Hf4Ta3MoNb4 [I4mm] was studied in TM (remark: doubtful: it includes the strain energy of another functional's geometry), where its energy of mixing from HfTaNb and HfMoNb in the P4/nmm structure equals 9.618 meV/atom.